* Mo2W3S7Se3 in Cm, monoclinic, free-standing 2D crystal, 2 layers: r²SCAN (remark: doubtful) electron affinity χ 3.81 eV
* Cu2GeS3 in Imm2, orthorhombic, (010) surface plane, 11.0 Å film: r²SCAN electron affinity χ 4.68 eV
* Na2H6PtO6 in P-3, sheet, 2 layers: r2SCAN+rVV10 electron affinity χ 1.59 eV
* lonsdaleite Si, (10-11) surface plane, 4.4 Å film, hydrogen-capped: GGA-PBEsol electron affinity χ 3.41 eV